{"formula": "KAlTi2O6", "sg": "P4/mmm", "xc": "r²SCAN", "calculated energy gap [eV]": 1.75}
{"formula": "RuAs2 (ruthenium diarsenide)", "sg": "Pnnm", "case": "on the lattice of RuP2", "xc": "GGA-PBEsol", "remark": "doubtful: the gap is so narrow that the bands may be inverted", "directionally averaged hole effective mass (harmonic mean) [m₀]": 0.250}